Computed values

When Rb3CuF5 [#140] is calculated with r²SCAN (remark: the magnetic order is undecided), the net magnetic moment μ is 0.1 μ_B/atom.

We ran r²SCAN on CaMnN [#131] and found that its net magnetic moment μ is 0.0 μ_B/atom.

We ran r²SCAN on Rb2Ge4O9 [#12] and found that its net magnetic moment μ is 0.0 μ_B/atom.

When U5Si3O [P63/mcm] is calculated with r²SCAN, the net magnetic moment μ is 0.3 μ_B/atom.

We ran r2SCAN+U on FeS2O7 [C2] and found that its net magnetic moment μ is 0.0 μ_B/atom.

When InSnBi7 [R-3m] is calculated with r²SCAN, the net magnetic moment μ is 0.0 μ_B/atom.

When Na4O(OH)2 [#139] is calculated with r2SCAN+rVV10, the net magnetic moment μ is 0.0 μ_B/atom.

We ran r²SCAN on InAlO3 [R3m] and found that its net magnetic moment μ is 0.0 μ_B/atom.